Simulation summary

Ti3Fe5RuSi2Ge (No. 8) / PET-OMat-S+D3(BJ) (machine-learned potential) / formation energy per atom: -0.73 eV atom⁻¹
Zr2Pt2Ga (No. 15) / PET-MAD-S 1.6 (machine-learned potential) / formation energy per atom: -1.04 eV atom⁻¹
Fe2Zr3Si4 (No. 12) / HSE06 hybrid DFT (remark: doubtful: it includes the strain energy of another functional's geometry) / formation energy per atom: -0.55 eV atom⁻¹
ordered BaScAuTe0.5Se2.5 (No. 6) / PET-MAD-S 1.6 (machine-learned potential) / formation energy per atom: -1.56 eV atom⁻¹
Ag5Cu4 (R3) / rMS-RPBEl (remark: doubtful: it includes the strain energy of another functional's geometry) / formation energy per atom: 0.10 eV atom⁻¹
InAl2Ga3Se5S (No. 8) / r2SCAN-L (remark: doubtful: it includes the strain energy of another functional's geometry) / formation energy per atom: -0.73 eV atom⁻¹
Ra2LuSbO6 (No. 225) / r2SCAN+rVV10 / formation energy per atom: -2.97 eV atom⁻¹
Y2CrMoCSi2 (No. 8) / DFT (PBEsol) / formation energy per atom: -0.64 eV atom⁻¹
TaV2N (No. 12) / rev-vdW-DF2 (remark: doubtful: it includes the strain energy of another functional's geometry) / formation energy per atom: -0.82 eV atom⁻¹
SrPd2Au4 (No. 139) / DFT (PBEsol) / formation energy per atom: -0.40 eV atom⁻¹
YSc3Si6Ge6 (No. 8) / r2SCAN meta-GGA / formation energy per atom: -0.36 eV atom⁻¹
MnCu2Ga (No. 225) / HSE06 hybrid DFT (remark: doubtful: it includes the strain energy of another functional's geometry) / formation energy per atom: -0.13 eV atom⁻¹